Calculated properties

- low-density a-InGaZnO4 model with ρ = 5.24 g·cm⁻³, Zn atom (bonded to 4 O; 3.33 Å from the defect) at interstitial H (charge -1; as H on metal; nearest metals In at 1.8 Å, In at 2.9 Å, Zn at 3.3 Å, In at 3.4 Å and Zn at 3.5 Å): r2SCAN meta-GGA (remark: not checked against measurements; a learned potential made the glass; usually not the lowest form at this charge; without the cell's charged background, about 0.2 eV higher per unit of positive charge; with the core hole its sign may differ) initial-state Zn 1s core-level binding energy shift relative to the Zn average in the defect-free film 0.02 eV, initial-state Zn 1s core-level shift (CLS) from the same atom's binding energy in the pristine structure -0.06 eV